| Crystal | Symmetry | System | Method | Remark | Result |
|---|---|---|---|---|---|
| V-Pd compound VPd5 | Cmmm | -2.4% biaxial (100) strain at constant perpendicular cell length | LDA | - | magnetization M 0.08 μB per atom |
| Hg2Cd2S3Se | Pm | ε_biax = -0.75% in the (010) plane | HSE | - | calculated direct band gap 0.968 eV; E(ε) − E(0) 0.920 meV atom⁻¹; half-trace of the in-plane stress tensor (compression negative) -0.663 GPa |
| Ti-Ru-Ag compound Ti8Ru3Ag | P4/mmm | - | PET-OMat-S (machine-learned potential) | - | bulk modulus 139 GPa |
| magnesium mercury zinc telluride (MgHg2ZnTe4) | Pmm2 | -1% [001] uniaxial strain | GGA-PBEsol | - | average electron effective mass 0.04 m_e |
| Zn3Cd3Se5Te | P3m1 | - | r²SCAN | - | formation energy -0.73 eV atom⁻¹ |
| Ba5V5O14 | P-3m1 | +1% biaxial strain in the (0001) plane | GGA-PBEsol | doubtful | E(ε) − E(0) 1.655 meV atom⁻¹; half-trace of the in-plane stress tensor (compression negative) 2.014 GPa |
| C10H16N2O8Pd | P1 | - | evGW0@PBEsol | - | calculated bandgap energy 5.69 eV |
| CsCl-type InLa | - | - | r2SCAN+SOC | - | formation energy -0.65 eV atom⁻¹ |